First-principles data

cubic ZnS (F-43m) with Br at 3.12% of the S positions and a dopant density of 8.0 × 10²⁰ /cm³, periodically doped with neutral impurities, r2SCAN cell parameters from before doping, excluding SOC by TASK on r2SCAN geometries (remark: the same calculation in HSE06 missed its lab check) → Moss–Burstein shift from rigid-band filling of the pure host to the same electron concentration 0.983 eV, optical effective mass for the same electron doping modeled by a rigid Fermi-level shift in the undoped host 0.488 m_0, unscreened plasma frequency ħω_p (rigid-band model of the undoped host, same electron density) 1.50 eV
W-doped InGaZnO4 (R3m, 4% of In sites, 4.9×10²⁰ cm⁻³), layered host with Ga and Zn in separate planes, neutral periodic dopants, undoped r2SCAN lattice kept, Wyckoff site symmetry 3m, no SOC by TASK on r2SCAN geometries (remark: the same calculation in HSE06 missed its lab check; dopant states pin the Fermi level, so the carrier count is an estimate) → Moss–Burstein shift from rigid-band filling of the pure host to the same electron concentration 0.358 eV, optical effective mass for the same electron doping modeled by a rigid Fermi-level shift in the undoped host 0.318 m_0, unscreened plasma frequency ħω_p (rigid-band model of the undoped host, same electron density) 0.813 eV
GaAs (F-43m) with Sn on 6.25% of the As sites (1.4×10²¹ cm⁻³), periodic array of neutral dopants, at the undoped r2SCAN lattice, no spin-orbit coupling by TASK on r2SCAN geometries (remark: the same calculation in HSE06 missed its lab check) → rigid-band blue shift of the absorption edge of the undoped host at the same hole density 0.637 eV, optical effective mass of the undoped host at the same hole concentration in the rigid-band approximation 0.425 m_0, unscreened plasma frequency ħω_p (rigid-band model of the undoped host, same hole density) 2.11 eV
MgZnO2 (Pmc21) with Ce on 3.12% of the Mg sites (6.6×10²⁰ cm⁻³), ordered alloy, periodic array of neutral dopants, at the undoped r2SCAN lattice, no spin-orbit coupling by r2SCAN meta-GGA (remark: the same calculation in HSE06 missed its lab check) → Moss–Burstein shift from rigid-band filling of the pure host to the same electron concentration 0.760 eV, optical effective mass for the same electron doping modeled by a rigid Fermi-level shift in the undoped host 0.439 m_0, unscreened plasma frequency ħω_p (rigid-band model of the undoped host, same electron density) 1.44 eV